DFT results

Zn substituting for Ir in IrO2 (Pa-3) (1 in 16) was studied in OFR2, where its electronic density of states near the Fermi level (within about 0.4 eV) equals 0.597 states/eV per atom.

YSc2Hf3N6 (C2/m) was studied in r2SCAN, where its smallest interatomic separation equals 2.204 Å.

A (100)-oriented surface of ordered Hg0.75Zn0.25Te (I-42m) (12.8 Å film) was studied in PBEsol, where its E_vac − E_VBM equals 5.14 eV.

Within PBEsol, a (10-10) film of GdPdSb (about 8 Å thick, with Au for the outermost Pd) is found to have a mean nearest-neighbour distance of 2.824 Å, a geometric thickness (center to center of the outermost atoms) of 6.597 Å and a nearest-neighbour separation between a substitutional atom and the host film of 2.805 Å.

Within HISS, a (010)-oriented surface of Sr3Al2Ge2 (Immm) (12.0 Å film) (remark: doubtful: it includes the strain energy of another functional's geometry) is found to have a surface formation energy of 0.87 J/m².

SrTiSn3 (P6_3/mmc) was studied in PBEsol, where its minimum optical phonon frequency ω_min at the Γ point (imaginary modes negative) equals 56.24 1/cm.

Within BEEF-vdW, a (001)-oriented surface of ScTaGa (P4/nmm) (14.9 Å film) (remark: doubtful) is found to have an electronic density of states near the Fermi level (within about 0.2 eV) of 0.555 states/eV per atom.

Within SCAN+rVV10, CsPSSe2 (Immm) (remark: doubtful: it includes the strain energy of another functional's geometry) is found to have an E_form of -0.71 eV atom⁻¹.

Within HSE06, a thin film exposing the (010) face of Ti5In (about 12 Å thick, with Nb for the outermost Ti) is found to have an E_vac − EF of 4.79 eV.

Within PET-OMat-S (machine-learned potential), Ag7Cu (Cmmm) (remark: without LO-TO splitting) is found to have a highest-frequency Γ mode without LO–TO splitting of 169 1/cm.

Within HSE06, a neutral lithium interstitial (Li_i) in BaLaAuTe3 (P2_1/m) (24-atom cell) is found to have a calculated maximum gap around the Fermi energy of 1.019 eV and a calculated energy gap between occupied and unoccupied states of 0.000 eV.

Within r²SCAN+SOC, Pb substituting for In (next to 4 S) in In6Se3S5 (R3m) (1 in 12) is found to have an electronic density of states near the Fermi level (within about 0.4 eV) of 0.281 states/eV per atom.

ZrVSb (I4/mmm) was studied in PET-OMAD-S (machine-learned potential), where its B0 equals 132 GPa.

A neutral Ga-on-Mn antisite in MnIr4Ga3 (I4/mmm) (32-atom cell, from the pure elements) was studied in r2SCAN, where its E_form equals 0.37 eV.

A neutral O vacancy in MgLa3O (Pm-3m) (40-atom cell) was studied in LDA, where its electronic density of states near the Fermi level (within about 0.4 eV) equals 0.901 states/eV per atom.

PtPdNi2 (R-3m) was studied in r2SCAN, where its net magnetic moment μ equals 0.49 μB per atom.